Computed values

According to DFT (r2SCAN), Ta3WSe8 in Cm has a near-Fermi-level density of states (DOS, window half-width ≈ 0.4 eV) of 0.422 states/eV per atom.
According to BEEF-vdW, a neutral Rh-on-Pt antisite in FeRh2Pt in P4/mmm (32-atom cell) has a near-Fermi-level density of states (DOS, window half-width ≈ 0.4 eV) of 0.972 states/eV per atom, a spin polarisation in the vicinity of the Fermi level of 3.25 %, a total spin magnetic moment of the cell of 32 μ_B and a maximum spin magnetic moment on a single atom of 3.110 μ_B.
According to LAK, yttrium scandium niobium oxide (YScNb2O8) in I-4 (remark: doubtful: it includes the strain energy of another functional's geometry) has a formation energy from the elements of -3.51 eV atom⁻¹.
According to DFT (LDA), HfZr2Rh3 intermetallic in Immm has a near-Fermi-level density of states (DOS, window half-width ≈ 0.2 eV) of 0.471 states/eV per atom.
According to WC, the (110) facet of TiNb2Ru3 intermetallic in P4/mmm (10.7 Å thick film) has a calculated band-gap energy of 0.00 eV.
According to optPBE-vdW, a sheet of Hf2TiS4Se2 in C2/m (1 layer) has a calculated band-gap energy of 0.32 eV.
At the HSE06+D3 level, a 2D sheet of tin selenide (SnSe5) in C2/m (layer count 1) shows a CBM depth below vacuum of 5.00 eV.
According to DFT (LDA), the (0001) facet of rubidium potassium arsenide (Rb2KAs) in P63/mmc (10.7 Å thick film) has an ionization potential of 2.26 eV.
According to vdW-DF3-opt2, the (100) surface of GaAlBAs3 in Imm2 (9.4 Å film) (remark: doubtful) has a work function φ of 4.90 eV.
At the WC level, the (100) facet of ZrAu3 intermetallic in Pmmn (12.0 Å thick film) (remark: doubtful: it includes the strain energy of another functional's geometry) shows a surface energy γ of 1.47 J m-2.
According to DFT-PBEsol, Se substituting for S (next to 1 Mg and 3 Ti) in Mg2ScTi3S8 in R-3m (1 in 16) (remark: doubtful: the average over energy may be far from the value at the Fermi level itself, and can even change the other way) has a near-Fermi-level density of states (DOS, window half-width ≈ 0.4 eV) of 0.618 states/eV per atom.
At the DFT (r2SCAN) level, the (110) surface of Zr4TiN5 in I4/m (20.1 Å film) shows a mean nearest-neighbour distance of 2.191 Å, a height difference between the highest and lowest nuclei in the film of 19.08 Å and a shortest interatomic distance of 2.086 Å.
At the PBEsol+DMFT level, As substituting for Ge in MnGaGe in P4/nmm (1 in 8) shows a maximum PM-phase persistent d-shell moment of 2.544 μ_B and a max. instantaneous d moment of 2.989 μ_B.
According to HISS+SOC, the (001) facet of cesium lithium copper bromide (CsLiCu2Br4) in I222 (13.5 Å thick film) has a calculated lowest direct band-gap energy E_dir of 4.497 eV.
At the hybrid DFT (HSE06) level, a neutral Sc interstitial in Sc3InO2 in Pmmn (24-atom cell) shows a near-Fermi-level density of states (DOS, window half-width ≈ 0.4 eV) of 0.414 states/eV per atom.
At the hybrid DFT (HSE06) level, Ga4PAs2Sb in P-4m2 shows a calculated band-gap energy of 1.13 eV.